First-principles data

According to r2SCAN+rVV10, Ca2Ir2Al3 (C2/m) has a formation energy of -0.7 eV/atom.